Computed values

Compound, Space group, Case, Method, Remark, Largest spin moment on one atom [μB]
FeTaZr2, -, "slab model of the (110) surface, ~9 Å thick", BLYP, doubtful, 0.663
MoMgF6, "P-31c, trigonal", -, r²SCAN+rVV10, -, 1.285
Sn3HfS5Se3, "Pm, monoclinic", "substitutional bismuth on the tin site (site 2 of 3), 1 of 9 replaced", HSE06+D3(BJ), -, 0.114
CrInCs2I6, "Fm-3m, cubic", -, optPBE-vdW, not the ground state, 3.042